{"compound": "(001)-oriented Ba2Cd(HPO4)2(H2PO4)2 surface", "space_group": "#14", "system": "outermost layer O (out of BaO), subsurface 2 H, from the bulk band edges", "method": "r2SCAN", "E_vac − E_VBM [eV]": 8.50}
{"compound": "zircon-type HfSiO4", "system": "Ta_i diffusion, charge state +2, unpaired electrons: 1", "method": "r2SCAN", "migration energy along [0 0 1] [eV]": 0.28, "upper bound to the energy barrier for migration in three dimensions [eV]": 2.53}
{"compound": "InSbO4", "space_group": "#14", "system": "native indium interstitial (In_i)", "method": "HSE06", "remark": "further charges may be stable", "(3+/2+) charge transition level above the VBM [eV]": 2.53, "(3+/2+) charge transition level below the CBM [eV]": 0.21, "(2+/+) charge transition level above the VBM [eV]": 2.64, "(2+/+) charge transition level below the CBM [eV]": 0.10, "(+/0) charge transition level above the VBM [eV]": 2.71, "(+/0) charge transition level below the CBM [eV]": 0.02}
{"compound": "(11-2)-oriented BaPt(PO4)2 surface", "space_group": "#12", "system": "outermost layer O, subsurface O and O, from the bulk band edges", "method": "r2SCAN", "conduction band minimum below the vacuum level [eV]": 4.94}
{"compound": "(111)-oriented Ca3MnN3 surface", "space_group": "#63", "system": "outermost layer Ca, subsurface Ca and N, from the bulk band edges", "method": "r2SCAN", "E_vac − E_VBM [eV]": 2.85}
{"compound": "SiSe2", "space_group": "#122", "system": "antisite silicon on the selenium sublattice (Si_Se), under the most favorable growth conditions for the defect", "method": "r2SCAN+rVV10 with HSE06 band edges", "E_form (EF at midgap) [eV]": 2.38}
{"compound": "(10-3)-oriented Sr13Rh2 surface", "space_group": "#2", "system": "outermost layer Sr, subsurface Sr11Rh2", "method": "r2SCAN", "vacuum work function [eV]": 2.58}
{"compound": "(110)-oriented YBO3 surface", "space_group": "#63", "system": "outermost layer O, subsurface B and Y2BO5", "method": "r2SCAN", "E_surf [J/m2]": 0.80}
{"compound": "(001)-oriented mixed-valence perovskite CsAuI3 surface", "system": "outermost layer half a plane of Cs, subsurface I", "method": "r2SCAN+rVV10", "displacement of surface cesium atoms away from the middle of the slab [Å]": -0.63}
{"compound": "Mn0.75Ta0.25B2", "space_group": "#191", "system": "configurationally random alloy", "method": "r2SCAN", "atomic volume [Å^3/atom]": 8.4}
{"compound": "Bi6MgO8(SO4)2", "space_group": "#5", "system": "magnesium-site iron (Fe_Mg)", "method": "HSE06", "(+/0) charge transition level above the VBM [eV]": 2.09, "(+/0) charge transition level below the CBM [eV]": 2.22}
{"compound": "(100)-oriented beta′-AgZn surface", "space_group": "#221", "system": "outermost layer half a plane of Zn, subsurface Ag", "method": "r2SCAN", "E_surf [J/m2]": 1.22}